Computed values

Calculations on MgRh2Bi (P4/mmm) with r²SCAN yield a density of states at the Fermi energy including spin-orbit interaction of 0.33 per eV per atom.